{"compound": "intermediate in aqueous HCl cleavage of the Zr-N bond of ZrF3-NH2, a cluster model of an oxidised Zr nitride surface", "system": "3 further explicit waters, etchant at 1 mol/L, its parts already together, a path on which the metal first binds the new group; at this point: with the bond whole and a new group other than water on the metal", "method": "ωB97M-V/SMD//B3LYP-D4", "Wiberg bond order (WBO) of the zirconium–nitrogen bond to the leaving group": 0.35, "IAO charge on the central Zr atom [e]": 1.76, "leaving N atom charge (IAO) [e]": -0.80}